DFT results

the θ-CuAl2(001) slab with one Mg atom substituted at the Cu site 1.0 Å below its Al-terminated surface was studied in rev-vdW-DF2 (remark: this method missed its lab check on pure metals), where its substitution energy (Mg taken from solid Mg, Cu returned to solid Cu) equals 1.07 eV and its segregation energy (from the like site 3.5 Å deep, negative if this site is favored) equals -0.56 eV.
Within rev-vdW-DF2, Zr in place of one Ru atom 4.3 Å below the Al-terminated RuAl(100) surface (remark: this method missed its lab check on pure metals) is found to have a substitution energy (Zr taken from solid Zr, Ru returned to solid Ru) of 0.20 eV.
Within r2SCAN+rVV10 on rescaled rev-vdW-DF2 geometries, Cu(100) with one top-layer Cu atom replaced by Mg (remark: the same calculation in rev-vdW-DF2 missed its lab check on pure metals) is found to have a substitution energy (Mg taken from solid Mg, Cu returned to solid Cu) of -0.73 eV and a segregation energy (from the like site 5.4 Å deep, negative if this site is favored) of -0.79 eV.
Within rev-vdW-DF2, one magnesium atom incorporated on the titanium sublattice of C54-type TiSi2 at 1.0 Å below the silicon-terminated (111) face (a < b < c setting) (remark: this method missed its lab check on pure metals; the clean surface is partly reconstructed) is found to have a substitution energy (Mg taken from solid Mg, Ti returned to solid Ti) of 1.66 eV and a segregation energy (from the like site 4.7 Å deep, negative if this site is favored) of -1.11 eV.
Zr in place of one Rh atom in the top plane of the Rh(111) surface was studied in r2SCAN+rVV10 on rescaled rev-vdW-DF2 geometries (remark: the same calculation in rev-vdW-DF2 missed its lab check on pure metals; the slab may have a lower magnetic state), where its substitution energy (Zr taken from solid Zr, Rh returned to solid Rh) equals -2.71 eV and its segregation energy (from the like site 4.3 Å deep, negative if this site is favored) equals -0.48 eV.
Sn substituting for one Nb atom at a depth of 0.7 Å in Si-terminated NbSi2(10-12) (tin relaxes away from the ideal site) was studied in BEEF-vdW on rescaled rev-vdW-DF2 geometries (remark: the same calculation in rev-vdW-DF2 missed its lab check on pure metals), where its substitution energy (Sn taken from solid α-Sn, Nb returned to solid Nb) equals 1.45 eV and its segregation energy (from the like site 4.1 Å deep, negative if this site is favored) equals -3.27 eV.
a single Ir-for-Ni substitution 1.7 Å under the mixed Ni–Si termination of NiSi(111) (unit cell with b < a < c) was studied in BEEF-vdW on rescaled rev-vdW-DF2 geometries (remark: the same calculation in rev-vdW-DF2 missed its lab check on pure metals), where its substitution energy (Ir taken from solid Ir, Ni returned to ferromagnetic solid Ni) equals -0.42 eV and its segregation energy (from the like site 4.0 Å deep, negative if this site is favored) equals -0.08 eV.
Within r2SCAN+rVV10 on rescaled rev-vdW-DF2 geometries, Si-terminated MnP-type RhSi(011) with one Si atom replaced by Cu at a depth of 4.2 Å (unit cell with b < a < c) (remark: the same calculation in rev-vdW-DF2 missed its lab check on pure metals) is found to have a substitution energy (Cu taken from solid Cu, Si returned to solid Si) of 2.58 eV.
a single I-for-Co substitution 0.1 Å under the mixed Co–Si termination of CoSi(100) (iodine relaxes away from the ideal site) was studied in r2SCAN+rVV10 on rescaled rev-vdW-DF2 geometries (remark: the same calculation in rev-vdW-DF2 missed its lab check on pure metals; the slab may have a lower magnetic state; the clean slab may be magnetic; metastable, as the impurity lies lower away from the site), where its substitution energy (I taken from gaseous HI minus ½ H2, Co returned to ferromagnetic solid Co) equals -0.48 eV.
Within BEEF-vdW on rescaled rev-vdW-DF2 geometries, a single P_Si defect 0.5 Å beneath the Si-terminated t-MoSi2(112) surface (remark: the same calculation in rev-vdW-DF2 missed its lab check on pure metals) is found to have a substitution energy (P taken from gaseous PH3 minus 3/2 H2, Si returned to solid Si) of -0.60 eV and a segregation energy (from the like site 4.4 Å deep, negative if this site is favored) of -0.50 eV.
Within BEEF-vdW on rescaled rev-vdW-DF2 geometries, Mo(110) with one top-layer Mo atom replaced by As (remark: the same calculation in rev-vdW-DF2 missed its lab check on pure metals) is found to have a substitution energy (As taken from gaseous AsH3 minus 3/2 H2, Mo returned to solid Mo) of -2.41 eV and a segregation energy (from the like site 4.4 Å deep, negative if this site is favored) of -2.13 eV.
O in place of one Al atom 4.9 Å below the Al/Sc-terminated Al3Sc(111) surface (O relaxes off the site) was studied in rev-vdW-DF2 (remark: this method missed its lab check on pure metals), where its substitution energy (O taken from gaseous H2O minus H2, Al returned to solid Al) equals 0.25 eV.